Simulation summary

Q: What does optB88-vdW give for scandium replacing calcium (ScCa) in CaGeHgSb$_2$ (P$\bar{6}$m2) (25% Sc)?
A: The DOS within ~0.4 eV of E$_F$ is 0.405 states/eV per atom.

Q: What does PET-MAD-S 1.6+D3(BJ) (machine-learned potential) give for ordered In$_{0.5}$Ga$_{0.5}$Sb (P3m1)?
A: The C$_{44}$ is 20.54 GPa, the VRH Poisson's ratio is 0.274, the hardness (Vickers, empirical estimate) is 3.709 GPa, the longitudinal wave velocity of the polycrystalline aggregate is 3.734 km s⁻¹, the S-wave velocity of the polycrystalline material is 2.085 km s⁻¹ and the Debye temperature from elastic constants is 218.9 K.

Q: What does MACE-MPA-0 (machine-learned potential) give for a neutral germanium vacancy (VGe) (site 1 of 2) in Ge$_2$HfO$_8$Sn (C2) (24-atom cell, from the pure elements)?
A: The energy of formation is 10.4 eV.

Q: What does PW91 give for a (11$\bar{2}$0)-oriented surface of HgSeTe$_2$Zn$_2$ (P3m1) (8.6 Å film)?
A: The E$_{vac}$ − E$_{CBM}$ is 3.9 eV.